{"formula": "Si(nPr)(OMe)3 adsorbed on Ru(0001), with a quarter layer of O in hcp hollows (2×2)", "case": "coverage 0.57 per nm², intact", "xc": "rev-vdW-DF2", "shortest bond from adsorbate O to surface Ru [angstrom]": 2.35}